Formula	Space group	Case	Functional	Frequency of the strongest IR mode between 2000 and 4000 cm⁻¹ [cm⁻¹]	IIR of the most intense line in the range 2000–4000 cm⁻¹ [km/mol per formula unit]	Integrated infrared intensity per unit volume over the 2000–4000 cm⁻¹ region [km/mol per Å³]	Intensity of the strongest IR band in the 2000–4000 cm⁻¹ region relative to the total IR intensity at all frequencies [%]	Highest Γ-point phonon frequency without LO–TO splitting [cm⁻¹]
Li2Cr2B4O9(OH)3	P1	window: 2000 4000	r2SCAN+U	3321	1803	27.44	7	3321